According to TASK, interstitial-type H defect near the interface of an orthorhombic HfO₂(100) layer on non-crystalline SiO₂ (4.0 Å into the orthorhombic HfO2 from interface 2, bonded to 1 O at charge +1, bonded to 3 Hf at charge -2) (remark: one site in one model; shallow levels aren't counted) has a favoured charge state with the Fermi level at the valence band edge of orthorhombic HfO₂ of 1 e and a thermodynamically stable charge state at EF = E_CBM of orthorhombic HfO₂ of -1 e.